Simulation summary

* Pb2ZrTiO6 [P4/mmm], started as Cmmm: DFT (PBE) ΔE (vs. P4/mmm phase) 0.00 meV per atom